| formula | case | theory | remark | result |
|---|---|---|---|---|
| N(CH$_{3}$)$_{2}$ adsorbed on Al/Rh-terminated RhAl(110) | cell cross-section 1.01 nm^2 | optB88-vdW//rev-vdW-DF2 | not checked against measurements; at best metastable in rev-vdW-DF2; a forced packing, past saturation; may be far too high, as forms that rebuild the surface were set aside | mean formation energy per adsorbate at 7.9 per nm², referenced to CH$_{4}$(g), NH$_{3}$(g) and H$_{2}$(g) 3.07 eV |
| Ni(111) slab with a NH adsorbate layer | cell cross-section 0.85 nm^2 | rev-vdW-DF2 | not checked against measurements | average formation energy per adsorbate with respect to NH$_{3}$ and H$_{2}$ gases, 1.2 adsorbates/nm² -0.25 eV; average formation energy per adsorbate with respect to NH$_{3}$ and H$_{2}$ gases, 4.7 adsorbates/nm² -0.21 eV; average formation energy per adsorbate with respect to NH$_{3}$ and H$_{2}$ gases, 7.1 adsorbates/nm² -0.02 eV; average formation energy per adsorbate with respect to NH$_{3}$ and H$_{2}$ gases, 9.4 adsorbates/nm² 0.10 eV |